DFT results

r2SCAN gives Mo3W3Ge2Si10 (P4mm, tetragonal) a mean atomic volume of 14.5 Å³/atom.
r2SCAN gives intermetallic TiW4 (I4/mmm, tetragonal) a formation energy per atom of -0.04 eV atom⁻¹.
r2SCAN gives Mn2FeAl3 (P4/mmm) a shear elastic modulus of 80 GPa and an elastic modulus of 196 GPa.
HSE06+D3 gives SnCdLiNaS4 (P2/m, monoclinic) a formation energy per atom of -0.96 eV atom⁻¹.
LDA predicts that the (100) surface of Zr26N27 (Fm-3m) has a work function of 2.61 eV.
r2SCAN predicts that Zn4TiMo3O12 (Cm) has a compression modulus of 180 GPa.
r2SCAN predicts that LiZr3Ga2N (Fd-3m) (remark: the magnetic order is undecided) has a total magnetic moment per atom of 0.06 μB/atom.
RPBE gives the (001) surface of intermetallic CoPd2Pt2 (P2/m, monoclinic) a RPBE molecular adsorption energy of O2 of -0.28 eV.
r2SCAN predicts that Zn2Ge3O8 (Pmn21, orthorhombic) has a compression modulus of 197 GPa.
r2SCAN gives the (21-31) surface of terbium chromium silicide TbCrSi (P-62m, hexagonal) a surface energy of 1.53 J m-2.
r²SCAN+rVV10 gives Ga2CuLi4SbS8 (Pmn21, orthorhombic) a shear elastic modulus of 20 GPa and an elastic modulus of 53 GPa.
r2SCAN gives the cesium cadmium sulfide Cs4Cd6S9 (P1, triclinic) a mean atomic volume of 30.0 Å³/atom.
r2SCAN gives the (101) surface of Al9ScRb2C2Se12 (P-4m2, tetragonal) a surface energy of 0.76 J m-2.
r2SCAN gives the scandium cadmium germanide Sc16CdGe11 (P-4, tetragonal) a formation energy per atom of -0.84 eV atom⁻¹.
r2SCAN gives the lutetium tungsten nitride LuWN3 (P21/m, monoclinic) a formation energy per atom of -1.18 eV atom⁻¹.
r2SCAN predicts that B10O9N4 (Amm2, orthorhombic) has a calculated VBM–CBM gap of 5.25 eV.
r²SCAN+rVV10 gives rock-salt SnS a density ρ of 5.15 g/cm³, a crystal binding energy relative to isolated atoms of 3.67 eV atom⁻¹ and an electronic DOS g(EF) of 0.013 per eV per atom. In the lab, SnS (Pnma) shows a cohesive energy of 682 kJ/mol, or 3.53 eV per atom (heats of formation). In the lab, SnS (herzenbergite, Pnma) shows a density of 5.2 g/cm³ (from X-ray cell).
HSE06 predicts that K2NiF4-type Ca2GeO4 has a calculated minimum direct band gap of 5.70 eV.
r2SCAN gives intermetallic Y3RhSn2 (Pnma, orthorhombic) (remark: the magnetic order is undecided) a maximum local magnetic moment of 0.04 Bohr magnetons, a volume magnetization μ0M of 0.02 T, an absolute DOS spin polarization at EF of 35 % and an E(lowest non-FM order) − E(FM) of 2 meV per magnetic atom.
r2SCAN predicts that Zr3CoAl5 (P-3m1) has a density ρ of 5.08 g/cm³, an energy relative to competing phases of -4 meV atom⁻¹, a crystal binding energy relative to isolated atoms of 5.00 eV atom⁻¹ and an electronic DOS g(EF) of 0.50 per eV per atom.
r2SCAN predicts that the nickel silicide NiSi (P6/mmm, hexagonal) has a formation energy per atom of -0.41 eV atom⁻¹. Experimentally, NiSi (Pnma) has a formation enthalpy of -89.6 kJ/mol, or -0.464 eV/atom (298 K).
HSE06 gives AlMn4Cu7SrGe3Se16 (P1, triclinic) a total magnetic moment per atom of 0.00 μB/atom.
r2SCAN gives PbSiO4 (I41/amd, tetragonal) an electronic dielectric permittivity εel (r2SCAN meta-GGA) of 4.83.
r2SCAN gives Li2Al2VO5 (P-1) a compression modulus of 164 GPa.
r2SCAN predicts that the (10-10) surface of Ti2ScGeN2 (P63mc, hexagonal) has a surface energy of 1.39 J m-2.
HSE06 predicts that the potassium tantalum vanadium nitride K2TaVN4 (Pbca, orthorhombic) has a calculated minimum direct band gap of 2.22 eV and a calculated band gap with SOC of 2.22 eV.
r2SCAN gives the (332) surface of scandium gallium oxide Sc3GaO6 (Ia-3, cubic) a surface energy of 1.22 J m-2.
r2SCAN gives the (10-1) surface of intermetallic K2MgSn (P21/m, monoclinic) a surface energy of 0.27 J m-2.
r2SCAN gives the calcium copper phosphide CaCuP (P63/mmc, hexagonal) a mean atomic volume of 18.3 Å³/atom.
r2SCAN predicts that a neutral C vacancy in Hf3Nb4C5 (P-1) (C-rich) has a defect formation energy of 2.34 eV.
G0W0 with spin-orbit coupling gives Ge5O25As6 (P-31c, trigonal) a calculated VBM–CBM gap of 5.91 eV.
r2SCAN gives the (100) surface of W3Ta3Cs2Te4S8 (Pmm2, orthorhombic) a r²SCAN adsorption energy E_ads of molecularly adsorbed H2 of -0.06 eV.